First-principles data

RaPbI4 (C2/m) by r2SCAN + spin-orbit coupling -> valence-band spin splitting Δv 0.00 meV, valence-band spin-splitting coefficient α 0.00 eV Å, spin-splitting energy ΔE (CB) 0.00 meV, conduction band spin splitting parameter αc 0.00 eV Å
TiVPt₂ intermetallic (#123) by DFT (r2SCAN) -> CIELAB lightness 82, CIELAB a* 1, b* coordinate in CIELAB colour space 5, colour coordinate C* (CIELAB) 5
Rb₅Np₂O₈(O₂)₂ (#12) by DFT (r2SCAN) -> PDOS(EF) of neptunium 6d orbitals per eV per atom of Np 0.006, PDOS(EF) of neptunium 5f orbitals per eV per atom of Np 0.31, PDOS(EF) of oxygen 2p orbitals per eV per atom of O 0.45
LiMnScCl6 (P-31c) by r2SCAN + spin-orbit coupling -> anisotropy constant K -0.047 MJ/m³, magnetic anisotropy energy (MAE) -0.058 meV per magnetic atom